Calculated properties

With DFT (r2SCAN), we obtain for Sr3(BO3)2 [Pnnm] a highest polar LO phonon frequency of 1342 cm^-1.